Sr2Sc2Ge2O in I4/mmm by HSE06 hybrid DFT => mean free path above which phonons carry half of the heat at 300 K (Boltzmann transport, HSE06) 31.0 nm, 4ph share of the total scattering rate of heat-carrying phonons at 300 K (HSE06 phonon BTE) 7.2 %
Mg2InCr3S8 in R-3m by HSE06 hybrid DFT => mean free path above which phonons carry half of the heat at 300 K (Boltzmann transport, HSE06) 137.9 nm, 4ph share of the total scattering rate of heat-carrying phonons at 300 K (HSE06 phonon BTE) 4.7 %
VOF2 in Cc by HSE06 hybrid DFT => mean free path above which phonons carry half of the heat at 300 K (Boltzmann transport, HSE06) 7.2 nm, 4ph share of the total scattering rate of heat-carrying phonons at 300 K (HSE06 phonon BTE) 19.2 %, increase in lattice thermal conductivity on isotopic purification at 300 K (HSE06) 0.15 %
BaSi6N8 in Imm2 by HSE06 hybrid DFT => mean free path above which phonons carry half of the heat at 300 K (Boltzmann transport, HSE06) 33.4 nm, average isotopically pure lattice thermal conductivity at 300 K (BTE, HSE06) 21.40 W/m·K, 4ph share of the total scattering rate of heat-carrying phonons at 300 K (HSE06 phonon BTE) 7.1 %
monoclinic CuF2 in P21/c by HSE06 hybrid DFT => mean free path above which phonons carry half of the heat at 300 K (Boltzmann transport, HSE06) 10.7 nm, 4ph share of the total scattering rate of heat-carrying phonons at 300 K (HSE06 phonon BTE) 15.8 %
CuMg5O6 in C2/m by HSE06 hybrid DFT => mean free path above which phonons carry half of the heat at 300 K (Boltzmann transport, HSE06) 51.9 nm, 4ph share of the total scattering rate of heat-carrying phonons at 300 K (HSE06 phonon BTE) 7.2 %
AgIn3As2Te2 in P-4m2 by HSE06 hybrid DFT => mean free path above which phonons carry half of the heat at 300 K (Boltzmann transport, HSE06) 37.3 nm, 4ph share of the total scattering rate of heat-carrying phonons at 300 K (HSE06 phonon BTE) 23.5 %
NiSb2O4 in P42/mbc by HSE06 hybrid DFT => mean free path above which phonons carry half of the heat at 300 K (Boltzmann transport, HSE06) 17.8 nm, 4ph share of the total scattering rate of heat-carrying phonons at 300 K (HSE06 phonon BTE) 19.8 %, increase in lattice thermal conductivity on isotopic purification at 300 K (HSE06) 0.9 %
Gd2HfO5 in Cmcm by HSE06 hybrid DFT => mean free path above which phonons carry half of the heat at 300 K (Boltzmann transport, HSE06) 57.0 nm, 4ph share of the total scattering rate of heat-carrying phonons at 300 K (HSE06 phonon BTE) 5.0 %
SrCrF4 in I4/mcm by HSE06 hybrid DFT => mean free path above which phonons carry half of the heat at 300 K (Boltzmann transport, HSE06) 24.1 nm, 4ph share of the total scattering rate of heat-carrying phonons at 300 K (HSE06 phonon BTE) 11.7 %, increase in lattice thermal conductivity on isotopic purification at 300 K (HSE06) 0.12 %
CaFeV(P2O7)2 in P1 by HSE06 hybrid DFT => mean free path above which phonons carry half of the heat at 300 K (Boltzmann transport, HSE06) 32.1 nm, 4ph share of the total scattering rate of heat-carrying phonons at 300 K (HSE06 phonon BTE) 11.1 %
Ga2VO4 in Imma by HSE06 hybrid DFT => mean free path above which phonons carry half of the heat at 300 K (Boltzmann transport, HSE06) 127.1 nm, 4ph share of the total scattering rate of heat-carrying phonons at 300 K (HSE06 phonon BTE) 3.0 %
Sr2Ru3O10 in C2 by HSE06 hybrid DFT => mean free path above which phonons carry half of the heat at 300 K (Boltzmann transport, HSE06) 13.7 nm, 4ph share of the total scattering rate of heat-carrying phonons at 300 K (HSE06 phonon BTE) 9.2 %
Hg2CdTe3 in Cc by HSE06 hybrid DFT => mean free path above which phonons carry half of the heat at 300 K (Boltzmann transport, HSE06) 91.2 nm, 4ph share of the total scattering rate of heat-carrying phonons at 300 K (HSE06 phonon BTE) 35.2 %
Sc3AsTe3 in P21/m by HSE06 hybrid DFT => mean free path above which phonons carry half of the heat at 300 K (Boltzmann transport, HSE06) 36.7 nm, 4ph share of the total scattering rate of heat-carrying phonons at 300 K (HSE06 phonon BTE) 5.3 %
Ca2Mn3O8 in C2/m by HSE06 hybrid DFT => mean free path above which phonons carry half of the heat at 300 K (Boltzmann transport, HSE06) 62.2 nm, 4ph share of the total scattering rate of heat-carrying phonons at 300 K (HSE06 phonon BTE) 2.7 %
Y2GeP in Cmcm by HSE06 hybrid DFT => mean free path above which phonons carry half of the heat at 300 K (Boltzmann transport, HSE06) 32.3 nm, 4ph share of the total scattering rate of heat-carrying phonons at 300 K (HSE06 phonon BTE) 12.4 %
Ca2V3O8 in C2/m by HSE06 hybrid DFT => mean free path above which phonons carry half of the heat at 300 K (Boltzmann transport, HSE06) 26.7 nm, 4ph share of the total scattering rate of heat-carrying phonons at 300 K (HSE06 phonon BTE) 5.6 %
LiFeGe2O6 in C2/c by HSE06 hybrid DFT => mean free path above which phonons carry half of the heat at 300 K (Boltzmann transport, HSE06) 25.8 nm, 4ph share of the total scattering rate of heat-carrying phonons at 300 K (HSE06 phonon BTE) 5.3 %
MgMn5O8 in I-4m2 by HSE06 hybrid DFT => mean free path above which phonons carry half of the heat at 300 K (Boltzmann transport, HSE06) 78.7 nm, 4ph share of the total scattering rate of heat-carrying phonons at 300 K (HSE06 phonon BTE) 5.1 %
CoPt3O6 in Cmmm by HSE06 hybrid DFT => mean free path above which phonons carry half of the heat at 300 K (Boltzmann transport, HSE06) 102.2 nm, 4ph share of the total scattering rate of heat-carrying phonons at 300 K (HSE06 phonon BTE) 8.9 %
Mg2InN in P63/mmc by HSE06 hybrid DFT => mean free path above which phonons carry half of the heat at 300 K (Boltzmann transport, HSE06) 11.9 nm, 4ph share of the total scattering rate of heat-carrying phonons at 300 K (HSE06 phonon BTE) 11.1 %, increase in lattice thermal conductivity on isotopic purification at 300 K (HSE06) 5.0 %